Relaxed structures from a DFT study of these cases:
- an O vacancy with added NH near the interface of amorphous Al2O3 on amorphous InGaZnO4
- an O vacancy near the interface of amorphous Al2O3 on amorphous InGaZnO4

They can include metastable forms and reference structures, such as a clean host or a free molecule. Learned potentials proposed many of the starting structures, and made any amorphous part.

A periodic cell (Al52Ga20HIn20NO157Zn20, charge +3, net moment 1 μB), relaxed in HSE06:
271
Lattice="11 0 0 0 11 0 0 0 25.6374" pbc="T T T"
O 0.234 9.805 0.135
O 7.48 9.428 0.199
Ga 8.318 3.674 0.283
In 2.518 3.824 0.482
Zn 6.911 0.24 0.672
Zn 3.508 0.552 0.684
O 5.643 7.096 0.663
In 9.343 8.986 0.899
Ga 5.726 5.2 1.029
In 3.515 7.364 1.038
O 8.948 5.248 1.114
O 1.364 7.63 1.121
O 5.807 3.156 1.185
In 10.943 6.036 1.207
O 3.834 5.212 1.409
Zn 0.013 2.775 1.519
O 0.362 0.837 1.594
O 9.1 2.573 1.561
O 3.31 9.824 1.621
O 2.884 2.12 1.725
Zn 1.424 9.589 1.716
O 0.933 4.314 2.218
O 5.898 0.412 2.413
O 9.62 7.545 2.431
O 8.731 10.429 2.395
Ga 5.768 2.236 2.736
Ga 10.308 0.171 2.895
O 6.272 5.385 2.867
Zn 8.441 5.822 2.921
O 4.118 7.494 3.055
Zn 4.288 4.728 3.337
O 0.445 9.714 3.449
In 4.22 9.677 3.426
Ga 2.753 2.121 3.542
Zn 9.089 2.839 3.462
O 0.857 6.584 3.672
O 7.267 2.318 3.867
O 4.452 2.839 3.87
Ga 10.708 7.987 3.852
In 7.268 10.785 3.943
O 9.77 4.563 4.048
Ga 0.857 4.715 4.092
Zn 2.639 7.03 4.217
In 5.961 7.06 4.158
O 6.03 9.125 4.168
O 10.002 1.267 4.279
O 3.188 0.458 4.401
O 2.939 5.149 4.646
O 1.486 2.89 4.653
H 6.945 2.653 4.757
O 7.951 6.661 4.782
O 2.842 8.829 4.991
Zn 1.585 10.306 5.02
O 6.159 0.682 5.598
O 8.355 10.075 5.608
O 10.512 8.128 5.654
Ga 4.375 0.942 5.837
In 8.911 4.873 5.897
O 6.348 3.478 5.978
O 5.012 6.826 6.024
O 0.672 4.94 6.058
In 9.671 0.556 6.21
Zn 0.307 2.939 6.347
In 8.532 8.052 6.295
In 2.752 4.095 6.474
O 9.429 2.708 6.554
O 0.586 10.802 6.58
N 7.027 4.327 6.714
In 3.833 8.317 6.742
Zn 0.287 6.68 6.769
O 3.706 2.235 6.879
O 4.349 10.398 6.969
In 6.717 10.618 7.296
Zn 5.647 5.581 7.366
O 9.335 6.325 7.382
O 1.704 7.819 7.56
O 7.096 8.597 7.652
Ga 0.823 9.468 7.855
O 8.524 0.536 8.002
O 1.354 2.991 7.954
O 4.075 4.6 7.996
In 8.101 2.638 8.246
Ga 4.45 2.817 8.581
Zn 1.719 1.216 8.741
O 6.166 2.185 8.664
O 4.192 8.456 8.811
O 10.24 9.235 8.776
Ga 3.998 10.407 8.819
O 2.092 10.268 8.912
Zn 8.41 5.784 9.069
O 6.256 6.103 9.248
O 5.882 10.441 9.338
O 9.129 4.02 9.363
Zn 2.447 7.634 9.432
O 3.693 1.194 9.474
In 6.311 8.267 9.527
O 0.009 1.415 9.687
In 0.093 3.487 9.775
In 9.568 0.025 9.889
Zn 6.229 1.137 10.327
Ga 10.168 8.109 10.29
O 4.451 3.606 10.448
O 1.667 4.597 10.364
Ga 4.974 5.363 10.385
O 8.573 7.186 10.369
O 0.829 7.405 10.549
O 8.137 1.392 10.558
O 3.558 6.62 10.686
Ga 2.801 3.501 11.334
Zn 3.457 0.581 11.392
O 9.864 9.569 11.409
O 5.993 8.575 11.57
O 2.135 1.85 11.747
In 1.647 6.075 11.934
In 8.905 2.584 11.996
O 10.73 3.513 12.014
Ga 4.54 7.547 11.999
O 3.544 9.76 11.986
O 5.651 5.977 12.082
Zn 7.777 6.38 12.077
O 5.372 1.091 12.162
O 8.133 4.523 12.468
Zn 5.484 10.156 12.559
O 2.887 4.601 12.769
O 10.115 1.007 12.985
Ga 0.912 1.411 13.069
Ga 9.913 9.12 13.177
O 3.308 7.469 13.343
O 8.444 7.848 13.281
Ga 2.36 9.232 13.334
Zn 4.552 4.989 13.502
O 0.619 8.335 13.507
O 0.347 5.707 13.575
Ga 5.934 2.001 13.676
Al 10.871 4.034 13.72
O 7.787 2.147 13.827
O 1.612 10.89 13.875
O 5.908 3.784 14.037
Al 7.744 4.109 14.129
O 6.447 10.136 14.231
O 0.97 2.775 14.286
Ga 7.262 8.508 14.477
Al 0.53 7.006 14.729
O 9.456 3.879 14.834
O 9.451 9.879 14.775
In 9.312 1.014 14.941
O 7.456 5.642 15.073
O 3.142 9.267 15.086
O 5.3 1.441 15.348
O 4.175 5.769 15.349
Al 3.667 7.555 15.318
O 5.746 7.644 15.333
O 1.996 6.759 15.606
Al 1.997 10.511 15.635
O 3.092 3.452 15.817
O 10.176 7.258 15.819
Al 6.182 10.972 15.788
Al 5.842 5.752 15.921
Al 1.396 2.595 16.056
Al 2.491 5.086 16.098
Al 8.601 6.472 16.195
O 7.823 0.304 16.316
O 2.27 1.081 16.264
O 8.054 8.285 16.272
Al 9.877 9.005 16.322
O 0.55 9.699 16.334
O 10.564 1.901 16.403
Al 4.603 2.792 16.4
O 0.717 4.302 16.413
Al 9.88 3.59 16.673
O 5.761 4.13 16.781
O 5.513 9.782 16.873
Al 6.401 8.206 17.059
O 8.068 2.778 17.232
O 8.912 5.089 17.232
O 3.957 7.716 17.31
O 6.71 6.404 17.416
Al 7.283 4.261 17.674
O 2.742 10.24 17.658
Al 7.901 1.164 17.854
O 4.333 1.956 17.91
O 2.609 5.27 17.854
Al 4.163 9.36 17.902
Al 1.042 9.623 18.04
Al 2.671 1.111 18.123
O 1.544 2.545 18.1
O 10.096 9.088 18.328
Al 2.752 6.909 18.375
O 10.296 3.472 18.519
Al 1.149 4.327 18.468
O 1.366 7.983 18.531
O 6.481 0.534 18.677
Al 10.914 1.794 18.735
O 9.345 0.812 18.771
O 0.113 5.744 18.808
O 6.746 8.479 18.777
O 0.831 0.166 18.857
Al 9.479 5.02 19.202
Al 7.215 6.753 19.217
Al 10.706 7.408 19.216
O 8.957 6.829 19.285
O 7.45 4.742 19.36
Al 5.118 1.516 19.479
Al 9.483 10.27 19.608
O 4.548 9.348 19.655
Al 6.377 9.968 19.835
O 3.365 0.886 19.852
O 3.458 6.759 19.969
O 1.851 4.256 20.277
O 5.941 6.379 20.394
O 0.451 1.863 20.499
O 5.972 2.799 20.462
O 8.011 10.158 20.505
Al 0.963 0.141 20.733
Al 6.125 4.606 20.816
Al 4.843 7.763 20.773
O 2.097 9.738 20.837
O 5.567 0.354 20.895
O 9.77 4.687 20.918
O 0.126 7.442 20.934
Al 3.764 10.49 20.946
Al 2.931 5.451 21.032
O 10.461 10.244 21.031
Al 1.313 3.019 21.428
O 6.195 8.791 21.469
O 4.347 4.549 21.648
Al 1.675 8.132 21.742
Al 6.573 1.656 21.831
Al 0.059 5.753 21.777
O 3.606 8.205 22.025
O 1.816 6.256 22.137
Al 7.594 9.612 22.14
O 8.243 2.319 22.233
O 7.179 4.824 22.305
Al 8.869 4.174 22.369
O 0.976 0.366 22.547
O 2.665 2.419 22.484
O 0.451 3.978 22.605
O 3.865 10.919 22.748
Al 10.595 10.142 22.84
Al 4.11 3.337 22.926
O 6.98 0.081 23.027
O 9.763 5.889 23.043
O 9.044 9.017 22.981
O 5.583 2.379 23.142
O 0.749 8.759 23.237
Al 2.448 0.811 23.287
Al 4.115 7.85 23.639
Al 6.572 5.705 23.714
O 5.024 6.399 23.652
Al 9.25 7.391 23.732
Al 5.331 10.784 23.747
Al 8.672 1.667 23.837
O 9.958 0.465 24.138
O 9.315 3.497 24.184
O 7.562 7.11 24.213
Al 0.097 3.889 24.288
O 5.301 9.078 24.257
O 4.026 3.426 24.704
O 2.795 7.932 24.771
O 2.148 0.461 24.945
Al 5.696 2.587 25.029
Al 1.002 8.272 24.964
O 6.69 4.544 25.096
O 5.173 0.764 25.244
O 7.49 1.921 25.163
O 0.603 2.499 25.246
O 10.252 7.544 25.188
Al 6.486 8.148 25.187
O 0.975 5.063 25.252
Al 0.415 0.652 25.384

A periodic cell (Al52Ga20HIn20NO157Zn20, charge +2), relaxed in HSE06:
271
Lattice="11 0 0 0 11 0 0 0 25.6374" pbc="T T T"
O 0.229 9.806 0.118
O 7.502 9.413 0.199
Ga 8.291 3.709 0.266
In 2.529 3.886 0.486
Zn 6.87 0.205 0.656
Zn 3.49 0.597 0.684
O 5.702 7.083 0.713
In 9.359 8.992 0.932
In 3.53 7.386 1.029
Ga 5.627 5.17 1.139
O 8.904 5.308 1.058
In 10.918 6.043 1.109
O 1.361 7.634 1.103
O 5.75 3.156 1.21
O 3.778 5.31 1.281
O 9.104 2.638 1.529
Zn 0.015 2.767 1.484
O 0.34 0.832 1.572
O 3.303 9.859 1.603
O 2.851 2.167 1.718
Zn 1.435 9.595 1.694
O 0.855 4.358 2.168
O 5.826 0.342 2.366
O 9.723 7.514 2.429
O 8.762 10.41 2.433
Ga 5.83 2.168 2.716
Ga 10.341 0.155 2.917
Zn 8.448 5.853 2.875
O 6.31 5.377 2.961
O 4.196 7.579 3.033
O 0.496 9.704 3.442
In 4.233 9.753 3.407
Ga 2.777 2.186 3.529
Zn 9.042 2.793 3.451
O 7.311 2.12 3.818
O 1.002 6.546 3.752
Ga 10.831 7.959 3.841
O 4.526 2.662 3.939
O 9.73 4.572 4.022
Ga 0.693 4.709 4.034
In 7.279 10.925 3.982
In 6.019 7.207 4.109
Zn 2.825 6.889 4.207
O 6.039 9.26 4.223
O 10.137 1.308 4.273
Zn 5.005 4.507 4.265
O 3.143 0.505 4.43
O 1.541 3.052 4.589
O 8.006 6.754 4.729
O 2.864 8.799 4.954
Zn 1.621 10.29 5.039
O 3.457 5.267 5.052
H 6.743 2.926 5.18
O 10.536 8.147 5.626
O 8.388 10.158 5.619
O 6.161 0.775 5.73
O 6.254 3.65 5.669
Ga 4.363 1.041 5.842
In 8.854 4.97 5.848
O 0.738 4.996 6.038
O 5.324 7.044 6.104
In 9.708 0.632 6.21
Zn 0.355 3 6.286
In 8.553 8.135 6.278
O 9.487 2.787 6.468
O 0.614 10.831 6.597
In 2.739 4.223 6.683
N 7.068 4.281 6.699
Zn 0.298 6.717 6.749
In 3.878 8.359 6.691
O 3.774 2.378 6.915
O 4.25 10.467 6.957
Zn 5.757 5.626 7.333
O 9.337 6.357 7.358
In 6.742 10.692 7.361
O 1.712 7.844 7.547
O 7.257 8.722 7.754
O 1.346 3.015 7.947
Ga 0.824 9.48 7.853
O 8.542 0.672 8.004
In 7.993 2.776 8.042
O 4.192 4.694 8.198
Ga 4.463 2.797 8.665
Zn 1.7 1.213 8.768
O 6.169 2.17 8.751
O 4.211 8.464 8.769
O 10.233 9.253 8.766
Ga 3.973 10.415 8.805
O 2.072 10.226 8.981
Zn 8.433 5.795 9.06
O 6.3 6.136 9.22
O 9.073 3.991 9.334
Zn 2.442 7.741 9.429
O 5.836 10.454 9.353
O 3.632 1.196 9.465
In 6.302 8.282 9.514
O 0.014 1.418 9.706
In 0.034 3.485 9.767
In 9.555 0.035 9.862
Ga 4.862 5.342 10.167
Ga 10.168 8.122 10.283
Zn 6.256 1.112 10.376
O 1.631 4.573 10.357
O 8.613 7.154 10.389
O 4.413 3.57 10.509
O 0.83 7.42 10.531
O 3.52 6.625 10.636
O 8.116 1.19 10.759
Zn 3.444 0.585 11.386
Ga 2.755 3.493 11.361
O 9.883 9.571 11.408
O 5.979 8.551 11.564
O 2.116 1.838 11.773
In 1.624 6.078 11.9
In 8.891 2.541 12.014
O 10.703 3.495 12.006
O 5.629 5.913 11.972
Zn 7.739 6.332 12.037
Ga 4.555 7.47 11.96
O 3.522 9.768 11.968
O 5.34 1.071 12.185
O 8.122 4.485 12.473
Zn 5.452 10.126 12.554
O 2.844 4.616 12.78
O 10.117 0.997 13.028
Ga 0.908 1.388 13.093
Ga 9.899 9.092 13.161
O 3.329 7.463 13.318
O 8.429 7.813 13.268
Ga 2.362 9.217 13.316
Zn 4.566 4.962 13.414
O 0.618 8.32 13.496
O 0.322 5.697 13.551
Ga 5.92 1.98 13.681
Al 10.854 4.022 13.707
O 7.772 2.131 13.865
O 1.611 10.867 13.883
O 5.889 3.765 14.041
Al 7.733 4.078 14.133
O 6.434 10.111 14.225
O 0.958 2.773 14.291
Ga 7.254 8.485 14.46
Al 0.525 6.987 14.708
O 9.451 3.872 14.837
O 9.432 9.844 14.767
In 9.302 0.984 14.956
O 7.442 5.613 15.069
O 3.137 9.241 15.076
O 4.166 5.74 15.315
Al 3.669 7.527 15.281
O 5.737 7.618 15.319
O 5.289 1.416 15.356
O 1.993 6.738 15.58
Al 1.993 10.483 15.633
O 3.08 3.426 15.817
O 10.174 7.232 15.806
Al 6.174 10.946 15.781
Al 5.823 5.719 15.903
Al 1.386 2.58 16.057
Al 2.496 5.068 16.074
Al 8.6 6.445 16.17
O 7.814 0.275 16.322
O 2.249 1.058 16.262
O 8.043 8.248 16.264
Al 9.866 8.976 16.31
O 0.537 9.676 16.327
O 10.552 1.885 16.416
Al 4.589 2.766 16.399
O 0.707 4.288 16.418
Al 9.87 3.578 16.668
O 5.742 4.104 16.779
O 5.506 9.756 16.864
Al 6.385 8.172 17.046
O 8.05 2.763 17.23
O 8.898 5.075 17.227
O 3.953 7.692 17.299
O 6.679 6.372 17.412
O 2.732 10.214 17.645
Al 7.265 4.251 17.669
O 2.603 5.256 17.834
Al 7.884 1.149 17.852
O 4.313 1.933 17.908
Al 4.155 9.335 17.889
Al 1.03 9.601 18.031
Al 2.651 1.087 18.119
O 1.534 2.53 18.093
O 10.086 9.07 18.322
Al 1.14 4.315 18.448
Al 2.745 6.892 18.362
O 10.28 3.457 18.514
O 1.355 7.961 18.517
O 6.463 0.517 18.67
Al 10.899 1.778 18.714
O 0.826 0.151 18.84
O 9.331 0.793 18.763
O 0.099 5.727 18.803
O 6.733 8.457 18.766
Al 9.464 5.004 19.197
Al 7.2 6.731 19.208
Al 10.693 7.391 19.208
O 8.942 6.814 19.276
O 7.437 4.725 19.357
Al 5.099 1.498 19.477
O 4.534 9.33 19.643
Al 9.467 10.252 19.601
O 3.345 0.863 19.849
Al 6.362 9.948 19.826
O 3.446 6.744 19.959
O 1.846 4.241 20.257
O 5.927 6.362 20.388
O 0.439 1.847 20.48
O 5.953 2.784 20.454
O 7.995 10.14 20.496
Al 0.955 0.127 20.72
Al 6.106 4.591 20.823
Al 4.831 7.745 20.765
O 2.082 9.718 20.822
O 5.55 0.336 20.886
O 9.744 4.678 20.914
O 0.111 7.431 20.923
Al 3.751 10.467 20.944
Al 2.916 5.437 21.024
O 10.45 10.234 21.018
Al 1.304 3.003 21.406
O 6.181 8.776 21.456
O 4.33 4.539 21.645
Al 1.66 8.12 21.735
Al 6.557 1.641 21.828
Al 0.042 5.741 21.771
O 3.599 8.197 22.017
O 1.801 6.247 22.123
Al 7.574 9.599 22.135
O 8.223 2.306 22.226
O 7.152 4.815 22.315
Al 8.842 4.168 22.366
O 0.969 0.354 22.532
O 2.655 2.401 22.458
O 0.441 3.965 22.577
O 3.852 10.9 22.745
Al 10.578 10.137 22.829
Al 4.094 3.318 22.919
O 6.958 0.068 23.015
O 9.752 5.886 23.033
O 9.028 9.006 22.964
O 5.572 2.372 23.13
O 0.736 8.754 23.221
Al 2.437 0.803 23.28
Al 4.117 7.859 23.636
Al 6.543 5.683 23.745
O 5.007 6.399 23.658
Al 9.233 7.385 23.726
Al 8.652 1.666 23.839
Al 5.316 10.778 23.752
O 9.938 0.454 24.116
O 9.293 3.499 24.161
O 7.552 7.089 24.206
Al 0.086 3.862 24.259
O 5.318 9.068 24.264
O 3.999 3.394 24.689
O 2.797 7.978 24.76
O 2.137 0.456 24.936
Al 5.685 2.607 25.032
Al 1.005 8.289 24.954
O 6.642 4.51 25.112
O 5.155 0.77 25.232
O 7.471 1.912 25.164
O 0.573 2.476 25.209
O 0.96 5.051 25.195
O 10.245 7.557 25.172
Al 6.5 8.126 25.207
Al 0.4 0.646 25.37

A periodic cell (Al52Ga20In20O158Zn20), relaxed in r2SCAN:
270
Lattice="11 0 0 0 11 0 0 0 25.6374" pbc="T T T"
O 7.537 9.444 0.243
O 0.296 9.857 0.155
Ga 8.33 3.757 0.268
In 2.544 3.908 0.492
Zn 6.898 0.232 0.717
Zn 3.522 0.596 0.733
O 5.763 7.094 0.782
O 8.929 5.39 0.987
In 9.422 9.055 0.984
In 10.96 6.097 1.099
In 3.547 7.423 1.075
O 1.391 7.68 1.107
O 5.696 3.117 1.208
Ga 5.639 5.136 1.173
O 3.803 5.342 1.25
O 9.183 2.701 1.49
O 0.39 0.876 1.648
Zn 0.079 2.81 1.566
O 3.319 9.836 1.587
O 2.931 2.191 1.739
Zn 1.448 9.596 1.793
O 0.933 4.435 2.135
O 5.765 0.267 2.407
O 9.821 7.554 2.452
O 8.851 10.475 2.46
Ga 5.835 2.148 2.728
Zn 8.54 5.863 2.83
O 6.374 5.27 2.934
Ga 10.423 0.199 3.047
O 4.217 7.62 3.064
Zn 9.053 2.846 3.436
In 4.268 9.799 3.415
Ga 2.812 2.219 3.549
O 7.415 1.995 3.583
O 0.59 9.749 3.576
O 1.142 6.658 3.779
O 9.781 4.604 3.943
In 6.109 7.162 3.908
Ga 10.874 7.988 3.935
Ga 0.761 4.831 3.998
In 7.317 10.923 4.033
O 4.602 2.635 4.052
O 3.173 0.532 4.436
O 10.261 1.445 4.359
O 1.574 3.136 4.532
Zn 5.167 4.47 4.544
Zn 2.942 6.974 4.463
O 6.017 9.232 4.461
O 8.092 6.792 4.616
O 3.493 5.23 5.068
O 3.112 8.838 5.143
Zn 1.797 10.242 5.212
O 8.608 10.159 5.48
O 6.802 4.038 5.57
O 6.285 0.848 5.724
Ga 4.5 1.23 5.718
O 10.523 8.148 5.711
In 8.716 4.968 5.753
O 5.533 6.842 5.927
Zn 0.17 3.035 6.012
O 0.648 5.024 5.969
In 8.47 8.196 6.247
In 9.792 0.634 6.261
O 9.301 2.97 6.481
In 4.794 8.666 6.471
In 2.602 4.283 6.683
O 3.791 2.5 6.813
O 0.807 10.854 6.811
Zn 0.1 6.634 6.851
O 4.365 10.68 7.01
O 6.827 4.289 7.059
O 9.106 6.339 7.33
Zn 5.479 5.689 7.399
O 6.941 8.87 7.549
In 6.652 0 7.583
O 1.141 3.001 7.716
O 1.492 7.655 7.656
Ga 0.788 9.32 7.934
O 8.64 0.68 8.029
Zn 1.651 1.188 8.174
In 8.026 2.76 8.175
O 4.051 4.675 8.288
O 6.122 1.993 8.631
Ga 4.396 2.725 8.61
O 4.332 8.395 8.584
O 10.137 9.216 8.775
Ga 3.963 10.32 8.81
Zn 8.314 5.751 9.056
O 3.357 1.161 9.216
O 6.227 6.09 9.221
O 2.115 9.825 9.229
Zn 2.509 7.636 9.289
O 9.091 3.978 9.494
O 5.746 10.467 9.548
In 6.35 8.294 9.556
O 0.286 1.197 9.711
In 0.112 3.324 9.662
In 9.592 0.033 9.922
O 1.834 4.229 10.231
Ga 4.786 5.275 10.173
O 8.385 7.264 10.31
Ga 10.089 8.039 10.264
Zn 6.17 1.199 10.488
O 4.578 3.416 10.48
O 0.638 7.123 10.461
O 8.114 1.354 10.6
O 3.421 6.578 10.624
Zn 2.267 0.069 10.759
Ga 2.926 3.181 11.343
O 9.938 9.518 11.418
In 1.511 5.746 11.719
O 5.861 8.582 11.65
O 2.204 1.599 11.86
In 8.891 2.711 11.884
Ga 4.437 7.473 11.941
O 3.272 9.7 11.87
O 10.77 3.607 11.967
O 5.547 5.906 11.955
Zn 7.591 6.381 11.987
O 5.343 1.147 12.23
Zn 5.144 10.248 12.425
O 8.112 4.586 12.472
O 2.876 4.433 12.685
O 10.094 1.1 12.924
Ga 0.911 1.346 13.123
Ga 9.878 9.033 13.164
O 8.374 7.799 13.253
Ga 2.289 9.157 13.332
Zn 4.508 4.963 13.416
O 3.341 7.437 13.394
O 0.579 8.277 13.523
O 0.426 5.636 13.59
Ga 5.924 2.024 13.687
Al 10.874 3.998 13.712
O 7.786 2.205 13.823
O 1.467 10.794 13.936
O 5.882 3.817 14.076
Al 7.732 4.112 14.12
O 6.31 10.128 14.161
O 0.958 2.742 14.304
Ga 7.113 8.5 14.341
Al 0.549 6.951 14.711
O 9.441 9.882 14.726
O 9.459 3.903 14.834
In 9.284 1.019 14.876
O 7.431 5.624 15.078
O 3.112 9.249 15.095
O 4.142 5.724 15.335
Al 3.665 7.53 15.274
O 5.703 7.614 15.321
O 5.3 1.45 15.376
O 1.986 6.754 15.65
Al 1.949 10.469 15.642
Al 6.149 10.943 15.729
O 3.066 3.418 15.839
O 10.174 7.235 15.787
Al 5.809 5.711 15.899
Al 1.379 2.568 16.068
Al 2.494 5.07 16.093
Al 8.597 6.465 16.142
O 8.034 8.268 16.22
O 7.798 0.28 16.276
O 2.24 1.042 16.276
Al 9.836 8.989 16.259
O 10.535 1.887 16.407
Al 4.587 2.771 16.411
O 0.703 4.285 16.439
O 0.503 9.676 16.363
Al 9.86 3.587 16.663
O 5.726 4.115 16.814
O 5.5 9.771 16.858
Al 6.401 8.195 17.026
O 8.045 2.771 17.216
O 8.894 5.097 17.226
O 3.959 7.694 17.316
O 6.67 6.39 17.416
Al 7.266 4.261 17.669
O 2.718 10.207 17.686
Al 7.88 1.143 17.814
O 4.302 1.935 17.925
O 2.608 5.247 17.859
Al 4.155 9.339 17.89
Al 2.643 1.079 18.134
O 1.523 2.524 18.107
Al 1.007 9.595 18.059
Al 2.747 6.894 18.364
O 10.084 9.065 18.375
O 10.264 3.458 18.521
Al 1.136 4.316 18.459
O 1.354 7.956 18.54
O 6.471 0.524 18.672
Al 10.884 1.781 18.726
O 9.317 0.793 18.758
O 0.095 5.73 18.821
O 6.761 8.485 18.754
O 0.815 0.155 18.862
Al 9.457 5.005 19.212
Al 7.2 6.754 19.199
Al 10.687 7.398 19.23
O 8.938 6.815 19.312
O 7.448 4.72 19.363
Al 5.104 1.504 19.485
Al 9.469 10.262 19.624
O 4.546 9.332 19.65
Al 6.374 9.959 19.825
O 3.335 0.871 19.875
O 3.446 6.752 19.969
O 1.85 4.241 20.266
O 5.931 6.367 20.379
O 0.426 1.861 20.495
O 5.968 2.783 20.466
O 7.996 10.16 20.521
Al 0.966 0.141 20.737
Al 6.122 4.596 20.824
Al 4.835 7.748 20.771
O 2.089 9.72 20.835
O 5.552 0.335 20.89
O 9.753 4.679 20.931
O 0.113 7.441 20.948
Al 2.923 5.44 21.028
O 10.452 10.264 21.048
Al 3.76 10.469 20.962
Al 1.311 3.005 21.421
O 6.197 8.763 21.463
O 4.346 4.546 21.636
Al 6.57 1.629 21.846
Al 0.049 5.75 21.797
Al 1.673 8.13 21.758
O 3.62 8.202 22.035
O 1.815 6.253 22.137
O 8.239 2.297 22.247
Al 7.583 9.593 22.154
O 7.165 4.822 22.326
Al 8.852 4.163 22.381
O 0.998 0.38 22.546
O 2.68 2.411 22.453
O 0.456 3.971 22.593
O 3.87 10.895 22.769
Al 4.115 3.334 22.924
Al 10.597 10.168 22.861
O 6.954 0.059 23.025
O 9.044 9.022 22.985
O 5.591 2.381 23.137
O 9.76 5.904 23.056
O 0.765 8.789 23.238
Al 2.466 0.824 23.305
O 5.01 6.367 23.668
Al 4.146 7.844 23.655
Al 6.562 5.685 23.77
Al 9.248 7.404 23.76
Al 5.33 10.756 23.79
Al 8.681 1.679 23.876
O 9.975 0.476 24.151
O 9.316 3.506 24.161
O 7.562 7.101 24.227
Al 0.11 3.885 24.283
O 5.356 9.045 24.29
O 4.009 3.397 24.686
O 2.826 7.997 24.764
O 2.176 0.502 24.965
Al 5.691 2.596 25.049
Al 1.048 8.34 24.978
O 6.661 4.501 25.129
O 7.484 1.908 25.187
O 0.989 5.109 25.16
O 10.277 7.617 25.18
O 5.174 0.761 25.253
O 0.614 2.515 25.252
Al 6.545 8.141 25.271
Al 0.446 0.685 25.442
